Computed values

| Compound | System | Theory | Remark | Ti 2p3/2 binding energy (referenced to the vacuum level of the adsorbate-free surface, calibrated to one measured line) [eV] |
|---|---|---|---|---|
| hydroxylated anatase TiO2(001), with 4.7 terminal OH per nm² | surface Ti atom (bonded to 6 O; 1.5 Å below the adsorbate-free surface's top heavy atom) beside intact adsorbed SiCl4, coverage 0.78 per nm² | HSE06 ΔSCF on r2SCAN+rVV10 geometries | its lab check passed, but had no case like this; the real surface's full reconstruction is left out; its calibration, in a metal, may not carry over; less sure, as electrons probably drifted into a level that the hole pulls down; less sure for a transition metal in a compound | 463.65 |